Simulation summary

tetragonal BeZnTe2 in P-4m2 by r2SCAN+D4 (remark: doubtful: it includes the strain energy of another functional's geometry) => energy of mixing from ZnTe and BeTe in the F-43m structure 18.99 meV/atom